Computed values

At the r²SCAN level, CuTaCl6 (space group R3) shows a V/N of 25.1 Å³ per atom.
At the r²SCAN level, ThRu<sub>2</sub>Si<sub>2</sub> (space group I4/mmm) shows a width of the hyperbolic energy window of 0.00 eV, a CIELAB chroma of 4, a L* colour parameter of 72, a redness (a*) of 0.00, a CIE 1976 colour parameter b* of 4 and a lowest principal plasma energy of 3.58 eV.
At the LDA level, TaNbTe<sub>4</sub> (space group P2/m) shows a density of 8.70 g/cm^3 and a density of states at the Fermi level of 0.66 per eV per atom.
According to the Bethe-Salpeter equation (on r²SCAN's bands), CuNbO<sub>3</sub> (space group C2/m) has a Bethe-Salpeter binding energy E<sub>b</sub> of the first singlet exciton of 0.454 eV, a splitting between the lowest singlet and the lowest bright exciton of 14 meV, an energy of the first non-dark singlet exciton relative to the lowest singlet of 14 meV, a first bright exciton's total oscillator strength of 0.19 per nm³, a f<sub>osc</sub> (first bright exciton, optimal polarization) of 0.6 per nm³ and an exciton singlet–triplet splitting of 62.0 meV.
According to vdW-DF-cx, LiBe<sub>2</sub>H<sub>3</sub>I<sub>2</sub> (space group P321) has an enthalpy of formation of -0.45 eV/atom.
According to PBEsol, CaSn2 (space group P63mc) has a resistivity ρ at 300 K of 48.2 μΩ-cm.
According to r²SCAN, CsInF<sub>4</sub> (space group P4/mmm) (remark: without LO-TO splitting) has an ω<sub>max</sub>(Γ) of 530 cm⁻¹.
At the r²SCAN+rVV10 level, NaNb<sub>2</sub>O<sub>4</sub>Br<sub>3</sub> (space group Cmm2) shows a density of 4.01 g/cm^3, an energy relative to competing phases of 68 meV atom⁻¹ and an E<sub>coh</sub> per atom of 5.24 eV/atom.
According to r²SCAN+rVV10, InSe (indium monoselenide) (space group C2/m) has a highest hole effective mass in any crystal direction of 5.56 mₑ, a VB1–VB2 splitting at the VBM of 0.15 eV, a minimum energy separation to the next conduction band for states near the CBM of 0.56 eV, a minimum VB1–VB2 splitting over states near the VBM of 0.06 eV, an energy of the lowest opposite-spin conduction state above the conduction band minimum of 0.00 eV and a depth of the highest opposite-spin valence state below the valence band maximum of 0.00 eV. In experiments on InSe (γ, R3m), the hole mass is 0.73 m_e (in the basal plane, photoluminescence).
At the HSE06 level, yellow thallium iodide shows a computed band gap E<sub>g</sub> of 2.62 eV. Experimentally, it has a band gap of 2.8 eV.
At the r²SCAN+rVV10 level, NaZn2InTe4 (space group I-42m) shows a lowest optic-mode frequency ω<sub>opt</sub>,min of 38 cm⁻¹ and a max. Gamma-point phonon frequency (incl. LO/TO splitting) of 220 cm⁻¹.
According to r²SCAN, the Nb<sub>6</sub>GeSb(100) surface (space group Pm-3) has a surface energy σ of 2.09 J/m^2.
According to r²SCAN+D4, BiThO<sub>3</sub>(IO<sub>3</sub>) (space group P2<sub>1</sub>/c) has an energy per unit area required to peel a layer from the bulk of 42.3 meV/Å^2 and an exfoliation energy E<sub>exf</sub> (dispersion term omitted) of 27.6 meV/Å^2.
According to r²SCAN+rVV10, Li2TeO3 (space group P21/c) has a mean effective mass m* of the heavier charge carrier of 2.11 mₑ and a heavier-to-lighter carrier mean effective mass ratio of 1.22.
According to r²SCAN, full-Heusler Fe<sub>2</sub>TiGe has a net magnetization of 0.00 Bohr magnetons per atom.
At the HSE06 level, matlockite-type CaIF (space group P4/nmm) shows a computed smallest direct band-gap energy E<sub>g</sub>,dir of 5.37 eV.